Calculated properties

RPBE-D3//r²SCAN+rVV10 predicts that AlEt3 adsorbed on GaN(0001), with OH on three in four of the top Ga atoms and H2O on the rest (coverage 0.95 per nm², reacted: split into AlC4H11O (with OH from the surface, on O) and C2H5 (on Ga), 1 Al-C bond opened) (remark: not checked against measurements; the slab has an unscreened polarization field; counts from the monomer, though the vapour can be largely dimers; the surface is metastable, as it has a lower form; other products may be lower) has a reactive adsorption energy from the gas (negative if exothermic) of -1.53 eV.

rev-vdW-DF2//r²SCAN+rVV10 gives O$_{3}$ adsorbed on the clean GaP(110) surface (coverage 0.80 per nm², reacted: split into O (on Ga and P), PO (with P from the surface, on Ga) and O (on Ga), 2 O-O bonds opened) (remark: the same calculation in r2SCAN+rVV10 missed its lab check) a reactive adsorption energy from the gas (negative if exothermic) of -10.27 eV.

r²SCAN+rVV10 gives O$_{3}$ on a bare zinc-blende-phase ZnS(110) slab (coverage 0.82 per nm², reacted: split into 3 × O (on S and Zn), 2 O-O bonds opened) (remark: this method missed its lab check; other products may be lower) a reactive adsorption energy from the gas (negative if exothermic) of -6.85 eV.

rev-vdW-DF2//r²SCAN+rVV10 gives CF$_{2}$ adsorbed on H-terminated 4H-SiC(000-1), with one H on each top C atom (coverage 1.02 per nm², reacted: CHF2 (with H from the surface, on C)) (remark: not checked against measurements; other products may be lower) a reactive adsorption energy from the gas (negative if exothermic) of -2.64 eV.

r²SCAN+rVV10 predicts that SiMe3Cl adsorbed on bare amorphous Al2O3 (coverage 0.90 per nm², reacted: split into SiC3H9 (on O) and Cl (on Al), 1 Si-Cl bond opened) (remark: not checked against measurements; one small patch, and a learned potential made the glass; other products may be lower) has a reactive adsorption energy from the gas (negative if exothermic) of -2.39 eV.

r²SCAN+rVV10 gives the NH$_{2}$ adsorbate on a (111) diamond face whose top carbon atoms each carry one hydrogen atom (coverage 1.14 per nm², reacted: NH3 (with H from the surface, unbound)) (remark: not checked against measurements; other products may be lower) a reactive adsorption energy from the gas (negative if exothermic) of -0.66 eV.

RPBE-D3//r²SCAN+rVV10 gives XeF$_{2}$-adsorbed hydroxylated m-HfO$_{2}$ (001) surface, 7.6 bridging OH groups/nm² (coverage 0.95 per nm², reacted: split into Xe (unbound) and 2 × F (on Hf), 2 Xe-F bonds opened) (remark: not checked against measurements; other products may be lower) a reactive adsorption energy from the gas (negative if exothermic) of -1.25 eV.

r²SCAN+rVV10 predicts that SiH(NMe2)3 adsorbed on fluorinated rutile TiO2(110), with 5.2 terminal F and 5.2 bridging F per nm² (coverage 0.87 per nm², reacted: SiC6H19N3F (with F from the surface, unbound), 1 Si-H bond opened and 1 N-H bond formed) (remark: not checked against measurements; electrons probably enter the slab's conduction band, so it's sensitive to the cell and method; depends on the slab's thickness; the surface is metastable, as it has a lower form; other products may be lower) has a reactive adsorption energy from the gas (negative if exothermic) of -3.38 eV.

r²SCAN+rVV10 gives C2H4 adsorbed on Si0.5Ge0.5(100), with OH on each dimer's Si and H on its Ge, on alternate sides of the row (coverage 0.82 per nm², reacted: 1 of its C on 1 Si, 1 of its C on 1 Ge, inserted into a surface bond, and in the surface 1 Ge-Si bond opened) (remark: not checked against measurements; one random arrangement of the alloy; other products may be lower) a reactive adsorption energy from the gas (negative if exothermic) of -1.33 eV.

HSE06-D3//r²SCAN+rVV10 predicts that GeH4 adsorbed on bare β-Si3N4(0001) (coverage 0.67 per nm², reacted: split into GeH3 (on N and Si) and H (on Si), 1 Ge-H bond opened) (remark: not checked against measurements; the surface is metastable, as it has a lower form; other products may be lower) has a reactive adsorption energy from the gas (negative if exothermic) of -3.64 eV.

r²SCAN+rVV10 predicts that ZnEt2 adsorbed on bare rutile GeO2(110) (coverage 0.93 per nm², reacted: split into ZnC2H5 (on O) and C2H5 (on Ge), 1 Zn-C bond opened) (remark: not checked against measurements; depends on the slab's thickness; other products may be lower) has a reactive adsorption energy from the gas (negative if exothermic) of -2.88 eV.

RPBE-D3//r²SCAN+rVV10 gives SiH2Cl2 adsorbed on hydroxylated MgO(111), with 13.1 bridging OH per nm² (coverage 1.09 per nm², reacted: split into SiH2 (on O) and 2 × Cl (unbound), 2 Si-Cl bonds opened) (remark: not checked against measurements; other products may be lower) a reactive adsorption energy from the gas (negative if exothermic) of -1.04 eV.